| Formula | Method | Remark | Result |
|---|---|---|---|
| Zr0.38Hf0.35Ti0.27O2 glass | r2SCAN+rVV10 | a learned potential made the glass | mass density (ρ) 6.540 g/cm³; E-modulus 141 GPa; average coordination number of the cations 6.27; bond length averaged over all bonds 2.076 Å; E_form -3.59 eV/atom |
| Si0.92Y0.08O1.96 glass | a learned potential | - | mass density (ρ) 2.371 g/cm³; number density 65.70 atoms/nm³; average coordination number of the cations 4.139 |
| glassy Fe0.71Hf0.11Ni0.11Co0.07 | r2SCAN | a learned potential made the glass | mass density (ρ) 9.073 g/cm³; average coordination number 12.6; bond length averaged over all bonds 2.631 Å; E_form 0.0268 eV/atom |
| amorphous Si68Ca32 oxynitride with 58% N | r2SCAN+rVV10 | a learned potential made the glass | mass density (ρ) 2.941 g/cm³; E-modulus 136 GPa; average coordination number of the cations 4.67; bond length averaged over all bonds 2.021 Å; E_form -2.01 eV/atom |
| Ta0.83Zr0.17O2.415 glass | r2SCAN+rVV10 | a learned potential made the glass | mass density (ρ) 7.259 g/cm³; E-modulus 95.2 GPa; average coordination number of the cations 5.78; bond length averaged over all bonds 1.986 Å; E_form -3.11 eV/atom |
| amorphous Zr63Mo22N10W5 | r2SCAN | a learned potential made the glass | mass density (ρ) 7.609 g/cm³; average coordination number 11.9; bond length averaged over all bonds 3.036 Å; E_form -0.187 eV/atom |
| glassy Fe0.62W0.05B0.33 | r2SCAN | a learned potential made the glass | mass density (ρ) 8.010 g/cm³; average coordination number 11.8; bond length averaged over all bonds 2.409 Å; E_form -0.0102 eV/atom |
| Si0.71P0.17Al0.12O2.025 glass | r2SCAN+rVV10 | a learned potential made the glass | mass density (ρ) 2.295 g/cm³; E-modulus 64.9 GPa; average coordination number of the cations 4.03; bond length averaged over all bonds 1.624 Å; E_form -2.87 eV/atom |
| Hf0.56Si0.37Al0.07O1.965 glass | r2SCAN+rVV10 | a learned potential made the glass | mass density (ρ) 6.178 g/cm³; E-modulus 103 GPa; average coordination number of the cations 5.24; bond length averaged over all bonds 1.945 Å; E_form -3.37 eV/atom |
| Ge0.22Sb0.38Te0.4 glass | r2SCAN+rVV10 | a learned potential made the glass | mass density (ρ) 5.769 g/cm³; E-modulus 26.4 GPa; average coordination number 2.93; bond length averaged over all bonds 2.796 Å; E_form 0.0695 eV/atom |
| Si0.75La0.2Ti0.05O1.9 glass | a learned potential | - | mass density (ρ) 3.067 g/cm³; number density 65.62 atoms/nm³; average coordination number of the cations 4.564 |
| amorphous Ga23Sb7Te70 | r2SCAN+rVV10 | a learned potential made the glass | mass density (ρ) 5.525 g/cm³; E-modulus 24.6 GPa; average coordination number 2.88; bond length averaged over all bonds 2.733 Å; E_form -0.151 eV/atom |
| SiYOxNy glass (Si:Y = 72:28, O:N = 77:23) | r2SCAN+rVV10 | a learned potential made the glass | mass density (ρ) 3.430 g/cm³; E-modulus 108 GPa; average coordination number of the cations 4.70; bond length averaged over all bonds 1.926 Å; E_form -2.73 eV/atom |
| Ga0.17Sb0.23Se0.6 glass | r2SCAN+rVV10 | a learned potential made the glass | mass density (ρ) 5.002 g/cm³; E-modulus 24.3 GPa; average coordination number 2.81; bond length averaged over all bonds 2.539 Å; E_form -0.372 eV/atom |
| Ge0.17As0.37Sb0.15Te0.31 glass | r2SCAN+rVV10 | a learned potential made the glass | mass density (ρ) 5.362 g/cm³; E-modulus 25.8 GPa; average coordination number 2.90; bond length averaged over all bonds 2.629 Å; E_form 0.0775 eV/atom |
| Ga0.08Ge0.22Sb0.16Se0.54 glass | r2SCAN+rVV10 | a learned potential made the glass | mass density (ρ) 4.884 g/cm³; E-modulus 25.9 GPa; average coordination number 2.85; bond length averaged over all bonds 2.518 Å; E_form -0.229 eV/atom |
| Ge0.85Si0.1La0.05O1.975 glass | r2SCAN+rVV10 | a learned potential made the glass | mass density (ρ) 3.843 g/cm³; E-modulus 56.0 GPa; average coordination number of the cations 4.26; bond length averaged over all bonds 1.808 Å; E_form -1.93 eV/atom |
| AlLaOxNy glass (Al:La = 54:46, O:N = 95:5) | r2SCAN+rVV10 | a learned potential made the glass | mass density (ρ) 4.767 g/cm³; E-modulus 95.0 GPa; average coordination number of the cations 5.33; bond length averaged over all bonds 2.205 Å; E_form -3.36 eV/atom |
| Ge0.31Sb0.33Se0.36 glass | r2SCAN+rVV10 | a learned potential made the glass | mass density (ρ) 5.306 g/cm³; E-modulus 32.2 GPa; average coordination number 2.97; bond length averaged over all bonds 2.614 Å; E_form -0.0395 eV/atom |
| Zr0.71Ta0.23Hf0.06O2.115 glass | r2SCAN+rVV10 | a learned potential made the glass | mass density (ρ) 6.379 g/cm³; E-modulus 121 GPa; average coordination number of the cations 6.34; bond length averaged over all bonds 2.098 Å; E_form -3.50 eV/atom |
| Zn0.64In0.36O1.18 glass | r2SCAN+rVV10 | a learned potential made the glass | mass density (ρ) 6.134 g/cm³; E-modulus 96.3 GPa; average coordination number of the cations 4.62; bond length averaged over all bonds 2.054 Å; E_form -1.63 eV/atom |
| As0.39Sb0.3S0.31 glass | r2SCAN+rVV10 | a learned potential made the glass | mass density (ρ) 4.538 g/cm³; E-modulus 22.7 GPa; average coordination number 2.75; bond length averaged over all bonds 2.537 Å; E_form -0.0130 eV/atom |
| As0.17Te0.64Se0.19 glass | r2SCAN+rVV10 | a learned potential made the glass | mass density (ρ) 5.378 g/cm³; E-modulus 18.1 GPa; average coordination number 2.31; bond length averaged over all bonds 2.684 Å; E_form 0.0897 eV/atom |
| LaZrSiYOxNy glass (La:Zr:Si:Y = 41:27:23:9, O:N = 74:26) | r2SCAN+rVV10 | a learned potential made the glass | mass density (ρ) 5.315 g/cm³; E-modulus 92.6 GPa; average coordination number of the cations 5.78; bond length averaged over all bonds 2.266 Å; E_form -3.02 eV/atom |
| SiTaAlOxNy glass (Si:Ta:Al = 61:34:5, O:N = 69:31) | a learned potential | - | mass density (ρ) 4.428 g/cm³; number density 70.17 atoms/nm³; average coordination number of the cations 4.367 |
| amorphous La60Nb40 oxide | r2SCAN+rVV10 | a learned potential made the glass | mass density (ρ) 5.620 g/cm³; E-modulus 72.5 GPa; average coordination number of the cations 6.49; bond length averaged over all bonds 2.309 Å; E_form -3.44 eV/atom |
| AlSiOxNy glass (Al:Si = 62:38, O:N = 81:19) | r2SCAN+rVV10 | a learned potential made the glass | mass density (ρ) 2.941 g/cm³; E-modulus 145 GPa; average coordination number of the cations 4.30; bond length averaged over all bonds 1.768 Å; E_form -2.70 eV/atom |
| amorphous Ge5Te90Se5 | r2SCAN+rVV10 | a learned potential made the glass | mass density (ρ) 5.589 g/cm³; E-modulus 17.9 GPa; average coordination number 2.34; bond length averaged over all bonds 2.781 Å; E_form 0.106 eV/atom |
| Si0.74Mg0.21Ge0.05O1.79 glass | r2SCAN+rVV10 | a learned potential made the glass | mass density (ρ) 2.504 g/cm³; E-modulus 69.9 GPa; average coordination number of the cations 4.13; bond length averaged over all bonds 1.724 Å; E_form -2.89 eV/atom |
| Sn0.55In0.39W0.06O1.865 glass | r2SCAN+rVV10 | a learned potential made the glass | mass density (ρ) 6.626 g/cm³; E-modulus 111 GPa; average coordination number of the cations 5.73; bond length averaged over all bonds 2.092 Å; E_form -1.79 eV/atom |
| AlHfOxNy glass (Al:Hf = 70:30, O:N = 60:40) | r2SCAN+rVV10 | a learned potential made the glass | mass density (ρ) 5.534 g/cm³; E-modulus 163 GPa; average coordination number of the cations 4.64; bond length averaged over all bonds 1.944 Å; E_form -2.53 eV/atom |
| Al0.52B0.25Si0.23O1.615 glass | r2SCAN+rVV10 | a learned potential made the glass | mass density (ρ) 2.524 g/cm³; E-modulus 88.3 GPa; average coordination number of the cations 4.00; bond length averaged over all bonds 1.674 Å; E_form -2.94 eV/atom |